r2SCAN gives orthorhombic BaNiAs2 (space group Fmm2) a ħω_p (intraband, unscreened) of 3.27 eV, a minimum unscreened ħω_p over polarizations of 0.88 eV, a lowest volume plasmon energy Ep of 12.67 eV, a solar absorptance αs (opaque) of 56 %, a fraction of daylight transmitted by a 10-nm-thick film of 49 % and a bandwidth of hyperbolic dispersion of 0.60 eV.
r2SCAN+rVV10 gives monoclinic C8H4N4S2 (space group P21/c) a n(C 2p) per atom summed over filled states of 2.4, a normalized first moment of the occupied C 2p projected density of states about the VBM of -6.05 eV, a n(H 1s) per atom summed over filled states of 0.6, a normalized first moment of the occupied H 1s projected density of states about the VBM of -6.52 eV, a n(N 2p) per atom summed over filled states of 3.3 and a normalized first moment of the occupied N 2p projected density of states about the VBM of -4.33 eV.
r2SCAN predicts that monoclinic La5TaN6 (space group C2/m) has a formation energy of -1.5 eV per atom.
r2SCAN gives orthorhombic Ba5I2O12 (space group Pnma) a mean net atomic charge of Ba from Bader analysis of 1.63 e, a mean net atomic charge of I from Bader analysis of 3.60 e and a mean net atomic charge of O from Bader analysis of -1.28 e.